Crystal; Space group; Case; Theory; V/N [Å3/atom]
Al2GaInN4; I-42m, tetragonal; +1.2% (001) biaxial strain; r²SCAN; 11.9